First-principles data

Compound & System & Functional & Remark & Barrier for the same area of wall without the defect [eV] \\
\hline
H⁺ bound to O at the 180° (100) domain wall in orthorhombic Pca2_1 HfO₂ & tetragonal order retained and polar layers in registry across the DW, defect charge +1, site (0.25, 0.25, 0.25) of the nonpolar reference cell, O site coordination 4, 1 defect/51 Å² of DW, DW propagation by intra-tetrahedral O displacement & r2SCAN+rVV10 & not checked against measurements; depends on the cell's width & 0.308 \\